According to DFT (PBEsol), a F atom occupying a N lattice site (site 2 of 3) in Nb3CN2 (P-6m2, No. 187) (on 1 of 16 sublattice sites) has a ΔE_sub of 0.57 eV.